formula, symmetry, case, functional, result, observed
hexagonal Sc3FeGa3Ge2, "P-62m, no. 189", -, SevenNet-l3i5 (machine-learned potential), minimum optical phonon frequency ω_min at the Γ point (imaginary modes negative) 100.1 cm^-1, -
Sr2SiO4, I4/mmm, -, RPA@r²SCAN, formation energy per atom -3.1 eV atom⁻¹, Sr2SiO4 (phase not stated): formation enthalpy = -2304.5 kJ/mol (298 K)
tetragonal La2Rh4FeP3, "P-4m2, no. 115", -, HSE06, mean atomic volume 17 A^3/atom, -
trigonal HfS2, "P-3m1, no. 164", in the unit cell of PtS2, r²SCAN+D3(BJ), polycrystalline shear modulus in the Voigt-Reuss-Hill approximation 62.02 GPa; Young's modulus (Voigt–Reuss–Hill average) 157.8 GPa; C11 208.4 GPa; C12 57.24 GPa; C13 77.95 GPa, -